Calculated properties

| compound | space group | system | functional | result |
|---|---|---|---|---|
| AlSiCN | P3m1 | -2.4% uniaxial strain along [11-20], other dimensions held | AM05 | strain energy per atom 8.718 meV per atom; uniaxial stress (+ tensile, − compressive) -11.20 GPa |
| MnIn | P6/mmm | +2% uniaxial strain along [11-20] | SevenNet-0 (machine-learned potential) | strain energy per atom 2.105 meV per atom; uniaxial stress (+ tensile, − compressive) 1.694 GPa |
| SrLi2GeS2Se2 | C2 | +1% biaxial strain in the (001) plane | rev-vdW-DF2 | strain energy per atom 1.159 meV per atom; half-trace of the in-plane stress tensor (compression negative) 0.805 GPa |
| anatase TiO2 | I41/amd | +4.5% shear strain between [001] and [100] | r2SCAN | strain energy per atom 3.657 meV per atom; shear stress σs 2.292 GPa |